Calculations on NbMoN (P4/nmm, no. 129) with DFT-r2SCAN yield an energy released upon reaction with solid Fe of 0.00 eV/atom and a weight gain in the first step of iron uptake of 0.0 %.
Calculations on CaU₂N₄ (R3̄m, no. 166) with a search for the first reaction (r2SCAN), in part estimated by learned potentials (remark: the crystal is unstable) yield an energy released upon reaction with solid Fe of 0.11 eV/atom.